formula & symmetry & method & remark & result \\
\hline
WMo$_3$Te$_8$ & P-6m2 & rVV10 & - & volume per atom 26.6 Å^3/atom \\
InCuAl$_2$O$_4$ & P-6m2 & DFT (r2SCAN) & without LO-TO splitting & maximum zone-center phonon frequency (no LO-TO splitting) 822 cm^-1 \\